{"formula": "HgNa4P2", "sg": "R-3m", "case": "selenium replacing phosphorus, on 1 of 8 sublattice sites", "xc": "WC", "remark": "doubtful: it includes the strain energy of another functional's geometry", "substitution energy [eV]": -0.7}
{"formula": "NbHfC2", "sg": "Pmmm", "case": "zirconium replacing hafnium, biaxially strained by +0.8% in the (100) plane ({110} in cubic notation), substituted fraction 1/8", "xc": "GGA-PBE", "remark": "doubtful", "substitution energy [eV]": 0.2}
{"formula": "MgGaInO4", "sg": "R3m", "case": "lead replacing indium, on 1 of 4 sublattice sites", "xc": "r²SCAN", "substitution energy [eV]": 2.7}
{"formula": "NiCoSi4", "sg": "R-3m", "case": "iridium replacing nickel, on 1 of 4 sublattice sites", "xc": "MACE-MPA-0 (machine-learned potential)", "substitution energy [eV]": -0.2}
{"formula": "TaNb3C4", "sg": "Pmm2", "case": "Ti substituting for Ta, 1 in 4", "xc": "GGA-PBEsol", "substitution energy [eV]": -0.3}
{"formula": "HfSc3N4", "sg": "Pm-3m", "case": "C substituting for N (next to 2 Hf and 4 Sc), 1 in 16", "xc": "LDA", "remark": "doubtful: it includes the strain energy of another functional's geometry", "substitution energy [eV]": 3.2}
{"formula": "Cs2SeBr6", "sg": "Fm-3m", "case": "strontium replacing cesium, on 1 of 8 sublattice sites", "xc": "GGA-PBEsol", "remark": "doubtful", "substitution energy [eV]": -1.0}
{"formula": "ZrWAlC", "sg": "P-6m2", "case": "Nb substituting for Zr, 1 in 8", "xc": "r²SCAN", "substitution energy [eV]": 0.2}
{"formula": "calcite-type GaBO3", "case": "silicon replacing boron, on 1 of 8 sublattice sites", "xc": "PET-OMat-S (machine-learned potential)", "substitution energy [eV]": 1.3}
{"formula": "ordered AlP0.4As0.6", "sg": "R3m", "case": "lead replacing aluminum (site 3 of 5), on 1 of 15 sublattice sites", "xc": "PBEsol+D3(BJ)", "remark": "doubtful: it includes the strain energy of another functional's geometry", "substitution energy [eV]": 2.2}
{"formula": "Al8Se7S", "sg": "P3m1", "case": "Te substituting for Se (site 4 of 7), 1 in 28", "xc": "rSCAN", "remark": "doubtful: it includes the strain energy of another functional's geometry", "substitution energy [eV]": 1.0}
{"formula": "NiNb4Si", "sg": "P4/mcc", "case": "platinum replacing nickel, on 1 of 4 sublattice sites", "xc": "MACE-MPA-0 (machine-learned potential)", "substitution energy [eV]": -0.6}
{"formula": "ordered In0.5GaAl0.5O3", "sg": "R3", "case": "germanium replacing gallium (site 2 of 2), on 1 of 8 sublattice sites", "xc": "PET-OMat-S (machine-learned potential)", "substitution energy [eV]": 1.4}
{"formula": "hexagonal La2O3", "sg": "P-3m1", "case": "Cl substituting for O (4-fold site), 1 in 18", "xc": "r²SCAN", "remark": "doubtful: it includes the strain energy of another functional's geometry", "substitution energy [eV]": 4.9}
{"formula": "GeSi2N4", "sg": "Pm", "case": "oxygen replacing nitrogen (site 4 of 8), on 1 of 16 sublattice sites", "xc": "PBE+D3(BJ)", "remark": "doubtful: it includes the strain energy of another functional's geometry", "substitution energy [eV]": 1.1}
{"formula": "ordered KCl0.75Br0.25", "sg": "R-3m", "case": "calcium replacing potassium (next to 6 Cl), biaxially strained by +1% in the (0001) plane ({111} in cubic notation), substituted fraction 1/16", "xc": "PET-MAD-S 1.6 (machine-learned potential)", "substitution energy [eV]": -0.2}